Simulation summary

When 20 nm of silicon doped with phosphorus to 1×10²¹ cm⁻³ over a background boron concentration of 1×10¹⁸ cm⁻³ following a 0.007 s anneal at 1250 °C is calculated with r2SCAN solubility by mass action in a pair-diffusion simulation, the surface concentration of electrically active dopant is 33.8 10¹⁹ cm⁻³. When Tb2Ni2PbSb (terbium nickel lead antimonide) in P-4m2 is calculated with r2SCAN meta-GGA (remark: 4f moments left out), the net magnetization is 0.00 μ_B/atom. We ran r2SCAN+rVV10 on the (130) surface of LaMg2Pd in Cmcm and found that its electron work function is 3.45 eV. When wolframite-type VInO4 is calculated with r2SCAN+rVV10, the formation energy from the elements is -2.28 eV per atom. When strained InSb with ε = −0.7% is calculated with HSE with spin-orbit coupling, exact exchange interpolated by composition, the energy offset of the lowest satellite valley (X or L) is 0.670 eV. We ran r2SCAN meta-GGA on the (1 0 0) surface plane of intermetallic AcPt2Pb2 in P2_1/m and found that its surface energy is 0.61 J/m^2. We ran r2SCAN meta-GGA on the (1 1 2) surface plane of intermetallic Ca2Pd2Ag in Immm and found that its electron work function is 3.26 eV. We ran r2SCAN+rVV10 on the (010) surface of monoclinic Ga2S3 in Cc and found that its semilocal ionisation potential IP = E_vac − EV is 6.22 eV and its CBM depth below vacuum (semi-local functional) is 3.88 eV.